Calculated properties

compound  system  method  remark  result
amorphous Ga-Zn-O with Ga:Zn = 2:1  O atom (bonded to 2 Ga and 2 Zn; 2.82 Å from the defect) at an O vacancy (charge +2; the missing O was bonded to 2 Ga and 1 Zn; nearest metals Zn at 2.4 Å, Ga at 2.5 Å, Ga at 2.8 Å, Ga at 2.9 Å and Zn at 3.3 Å)  r2SCAN meta-GGA  such values missed their lab check; a learned potential made the glass  C_Q(¹⁷O) -2.30 MHz; η (EFG) 0.18
In-Ga-Zn oxide (amorphous, 10:1:1 metal atomic ratio)  O atom (bonded to 4 In at 2.12 to 2.26 Å), defect-free quenched configuration #7  LAK on r2SCAN geometries  such values missed their lab check; a learned potential made the glass  C_Q(¹⁷O) 1.67 MHz
In-Ga-Zn oxide (amorphous, 2:3:1 metal atomic ratio)  O atom (bonded to 2 In and 1 Ga; 3.03 Å from the defect) at interstitial H (charge +1; as a hydroxyl; nearest metals Ga at 2.5 Å, In at 2.6 Å, In at 2.6 Å, In at 2.8 Å and Zn at 3.2 Å)  HSE06 on r2SCAN geometries  such values missed their lab check; a learned potential made the glass; includes a lasting rearrangement of the glass  C_Q(¹⁷O) 4.29 MHz
In-Ga-Zn oxide (amorphous, 5:1:6 metal atomic ratio)  O atom (bonded to 1 In, 1 Ga and 2 Zn at 1.89 to 2.20 Å), defect-free quenched configuration #7  r2SCAN with semicore states  such values missed their lab check; a learned potential made the glass  C_Q(¹⁷O) -1.94 MHz
In-Ga-Zn oxide (amorphous, 1:3:6 metal atomic ratio)  O atom (bonded to 3 Zn; 3.21 Å from the defect) at an O vacancy (charge +2; the missing O was bonded to 4 Zn; nearest metals Zn at 2.4 Å, Zn at 2.8 Å, Zn at 3.0 Å, Zn at 3.1 Å and Ga at 3.6 Å)  r2SCAN meta-GGA  such values missed their lab check; a learned potential made the glass; includes a lasting rearrangement of the glass  C_Q(¹⁷O) 5.43 MHz; η (EFG) 0.24
amorphous In-Zn-O with In:Zn = 1:3  O atom (bonded to 1 In and 3 Zn; 3.50 Å from the defect) at interstitial H (charge +1; as a hydroxyl; nearest metals Zn at 2.4 Å, Zn at 2.5 Å, Zn at 2.7 Å, In at 2.8 Å and Zn at 3.0 Å)  r2SCAN meta-GGA  such values missed their lab check; a learned potential made the glass  C_Q(¹⁷O) -1.71 MHz; η (EFG) 0.36
amorphous In-Ga-O with In:Ga = 2:1  O atom (bonded to 2 In and 1 Ga; 3.67 Å from the defect) at interstitial H (charge +1; as a hydroxyl; nearest metals In at 2.6 Å, Ga at 2.6 Å, In at 2.7 Å, In at 2.8 Å and In at 3.5 Å)  LAK on r2SCAN geometries  such values missed their lab check; a learned potential made the glass; the sign means little, as η is near 1  C_Q(¹⁷O) -5.69 MHz
In-Ga-Zn oxide (amorphous, 1:4:1 metal atomic ratio)  O atom (bonded to 2 Ga and 1 Zn; 3.26 Å from the defect) at interstitial H (charge +1; as a hydroxyl; nearest metals Ga at 2.4 Å, In at 2.7 Å, Ga at 3.0 Å, Zn at 3.1 Å and Ga at 3.4 Å)  r2SCAN meta-GGA  such values missed their lab check; a learned potential made the glass  C_Q(¹⁷O) 4.76 MHz; η (EFG) 0.41
In-Ga-Zn oxide (amorphous, 3:2:1 metal atomic ratio)  O atom (bonded to 2 In and 1 Ga; 3.56 Å from the defect) at an O vacancy holding two H (charge +2; as one H on metal and a hydroxyl; the missing O was bonded to 2 In and 1 Ga; nearest metals In at 2.0 Å, In at 2.1 Å, Ga at 2.8 Å, Ga at 3.0 Å and Ga at 3.4 Å)  r2SCAN meta-GGA  such values missed their lab check; a learned potential made the glass  C_Q(¹⁷O) -3.91 MHz; η (EFG) 0.21
amorphous In-Ga-O with In:Ga = 1:1  O atom (bonded to 1 In and 2 Ga at 1.88 to 2.09 Å), defect-free quenched configuration #5  LAK on r2SCAN geometries  such values missed their lab check; a learned potential made the glass  C_Q(¹⁷O) 4.38 MHz
InGaZnO4 (amorphous, low density, 5.24 g/cm³)  O atom (bonded to 2 In, 1 Ga and 1 Zn; 3.84 Å from the defect) at an O vacancy (charge +2; the missing O was bonded to 1 In, 1 Ga and 1 Zn; nearest metals Ga at 2.4 Å, In at 2.5 Å, Zn at 2.6 Å, Ga at 2.8 Å and Zn at 3.3 Å)  LAK on r2SCAN geometries  such values missed their lab check; a learned potential made the glass  C_Q(¹⁷O) 2.83 MHz
In-Ga-Zn oxide (amorphous, 3:1:1 metal atomic ratio)  O atom (bonded to 3 In and 1 Zn; 2.51 Å from the defect) at an O vacancy holding one H (charge -1; as H on metal; the missing O was bonded to 3 In and 1 Zn; nearest metals In at 2.0 Å, Zn at 2.2 Å, In at 2.3 Å, In at 2.3 Å and Ga at 3.0 Å)  HSE06 on r2SCAN geometries  such values missed their lab check; a learned potential made the glass; it may ionize in a larger cell; metals trap two of the electrons, and in HSE06 such forms are almost never as stable as charge +1; includes a lasting rearrangement of the glass  C_Q(¹⁷O) -2.91 MHz
amorphous Ga-Zn-O with Ga:Zn = 1:1  O atom (bonded to 3 Ga; 3.82 Å from the defect) at interstitial H (charge +1; as a hydroxyl; nearest metals Zn at 2.2 Å, Ga at 2.3 Å, Zn at 2.4 Å, Zn at 2.6 Å and Ga at 2.6 Å)  HSE06 on r2SCAN geometries  such values missed their lab check; a learned potential made the glass  C_Q(¹⁷O) 6.06 MHz
amorphous Ga-Zn-O with Ga:Zn = 5:1  O atom (bonded to 4 Ga at 1.96 to 2.15 Å), defect-free quenched configuration #3  r2SCAN with semicore states  such values missed their lab check; a learned potential made the glass  C_Q(¹⁷O) 1.87 MHz
amorphous In-Ga oxide (In:Ga = 1:2)  O atom (bonded to 2 In and 1 Ga; 3.78 Å from the defect) at interstitial H (charge -1; as a hydroxyl; nearest metals Ga at 2.5 Å, Ga at 2.6 Å, In at 2.6 Å, Ga at 2.8 Å and In at 2.8 Å)  LAK on r2SCAN geometries  such values missed their lab check; a learned potential made the glass; metals trap two of the electrons, and in HSE06 such forms are almost never as stable as charge +1; includes a lasting rearrangement of the glass  C_Q(¹⁷O) 5.60 MHz
amorphous Ga-Zn oxide (Ga:Zn = 1:5)  O atom (bonded to 1 Ga and 3 Zn; 2.90 Å from the defect) at an O vacancy holding one H (charge +1; as H on metal; the missing O was bonded to 1 Ga and 2 Zn; nearest metals Ga at 1.7 Å, Zn at 1.9 Å, Zn at 2.1 Å, Ga at 3.2 Å and Zn at 3.2 Å)  LAK on r2SCAN geometries  such values missed their lab check; a learned potential made the glass  C_Q(¹⁷O) -1.89 MHz